triclinic ordered Zn0.5Cd0.5AlI4 (P1) was studied in r²SCAN+D3(BJ)-ATM, where its enthalpy of formation equals -0.89 eV per atom. hexagonal BiCuO2 (P63/mmc) was studied in DFT (PBEsol), where its incompressibility equals 107 GPa.